First-principles data

Crystal	Symmetry	Case	Theory	Ionization energy [eV]	measured
ordered In0.4Ga0.6As	No. 5	(100) face, film thickness 13.8 Å	DFT-PBEsol	4.72	-
Al2PAs	R3m	(11-20) surface, 17.8 Å film	DFT-PBEsol	5.47	-
indium mononitride	-	(11-20) face, film thickness 7.1 Å	DFT-r2SCAN	5.53	-
Al2As2GaP	No. 156	(11-20) face, film thickness 4.0 Å	DFT-r2SCAN	5.87	-
SC16 aluminium arsenide	-	(001) face, film thickness 3.5 Å	HSE06@PBE	6.06	AlAs (F-43m): ionisation energy 6 eV
chalcopyrite AgAlS2	I-42d	(110) surface, 8.0 Å film	PBEsol+D3(BJ)	6.05	-
chalcopyrite copper indium ditelluride	-	(110) face, film thickness 4.4 Å	RPBE	4.76	-
CaHfO2Te	No. 107	(100) face, film thickness 3.8 Å	DFT-r2SCAN	4.53	-
ordered In0.5Ga0.5N	No. 26	(010) face, film thickness 11.7 Å	PBE+D3	5.11	-
B1 lead monoselenide	-	(110) face, film thickness 8.6 Å	DFT-PBEsol	4.76	-
AlGaInP3	No. 44	(010) face, film thickness 6.0 Å	optB88-vdW	5.42	-
MgCdSe2	P3m1	(11-20) surface, 8.5 Å film	DFT-PBEsol	6.04	-
ordered Mg0.5Cd0.5I2	-	2D form	PBE+D4	6.38	-
PbSSeSn	No. 160	(11-20) face, film thickness 4.3 Å	DFT-PBE	4.71	-
S2Se4Sn3	No. 12	2D form, 2L	HSE06@PBE	6.39	-
t-hafnium(IV) oxide	-	(100) face, film thickness 5.4 Å	revPBE	4.61	-